Simulation summary

When La4As2PSe [P2/m] is calculated with r²SCAN+rVV10, the arsenic 4p band centre (filled states only, Fermi level at zero) is -2.34 eV, the 3p-projected electron count per P site in the occupied bands is 3.8, the phosphorus 3p band centre (filled states only, Fermi level at zero) is -2.41 eV, the 4p-projected electron count per Se site in the occupied bands is 4.5 and the selenium 4p band centre (filled states only, Fermi level at zero) is -4.09 eV.

When orthorhombic La4As3S [Cmmm, no. 65] is calculated with r²SCAN+rVV10, the arsenic 4p band centre (filled states only, Fermi level at zero) is -2.37 eV, the 3p-projected electron count per S site in the occupied bands is 4.6 and the sulfur 3p band centre (filled states only, Fermi level at zero) is -4.25 eV.